Computed values

Crystal; System; Method; Remark; Shortest Au-Cu distance from the solute [Å]; Bader charge of the Au solute [e]; Voronoi volume of the Au solute [Å³]
Au at the coincidence interface of Cu(111) with N-terminated WC-type TaN(0001); most stable site, one solute atom per 0.66 nm², matched at 4:3 surface cells, rotated by 30°, TaN strained by -0.6% and -0.6%; r2SCAN; an idealized interface, with no sites tried inside the TaN; 2.58; -0.58; 12.5